DFT results

According to PBEsol, the (001) surface of KSbSe2 (P2/c) (12.5 Å film) has a CBM depth below vacuum of 4.00 eV.

At the rev-vdW-DF2 level, a neutral Te-on-Sn antisite in SnSb2Te4 (R-3m) (28-atom cell) (remark: doubtful) shows a M_tot per cell of 0.276 Bohr magnetons and a max. atomic spin moment ms of 0.056 Bohr magnetons.

At the LDA level, a nanosheet of 2H-S₂Sn (P3̄m1) (4-layer) shows a CBM depth below vacuum of 5.44 eV. Experiment gives S2Sn (P-3m1) an electron affinity of 4.16 eV (single crystal, 300 K, slight surface contamination, possible band bending, XPS and IPES).

According to PBE, a (100) film of TaW (about 8 Å thick, with Ti for the outermost Ta) has a ⟨dNN⟩ of 2.689 Å, a distance between the outermost atomic planes of 6.290 Å and a substituent–host nearest-neighbor distance in the film of 2.721 Å.

According to rVV10, a nanosheet of monoclinic Bi₃S₂SbTe₄ (Cm) (2-layer) (remark: doubtful) has an ionization potential of 4.99 eV.

At the PBEsol level, the (010) surface of α-TiO (C2/m) (4.1 Å film) shows an E_surf of 1.26 J/m^2.

According to PBEsol, ZrPtSi2 (Pmn21) has a length of lattice vector a of 4.065 Å, a b-axis lattice constant of 5.749 Å, a unit-cell parameter c of 5.293 Å, a ρ_calc of 9.197 g cm⁻³, a ⟨dNN⟩ of 2.572 Å and a shortest interatomic distance of 2.504 Å.

At the r2SCAN+rVV10 level, the rhombohedral C₂NbSi(112̄0) surface (R3m) (thickness t = 9.6 Å) (remark: doubtful: it includes the strain energy of another functional's geometry) shows an E_surf of 2.02 J/m^2.

According to RPBE, the (110) face of stishovite (O₂Si) (thickness t = 6.0 Å) has an ionization potential of 8.01 eV. Experimentally, O2Si (amorphous) has an ionisation energy of 9.4 eV.

At the PBE level, triclinic HfO₈Ti₂Zr (P1) shows a mean nearest-neighbour (NN) distance of zirconium for a coordination number of 7 of 2.153 Å.

At the GFN1-xTB (tight binding) level, B3 AlP shows a volume per atom of 21.5 A^3/atom.

At the PBE level, Sc substituting for Y in YPt5 (P6/mmm) (1 in 6) shows a mean density of states in a window of roughly ±0.4 eV centred on EF of 0.676 states/eV per atom.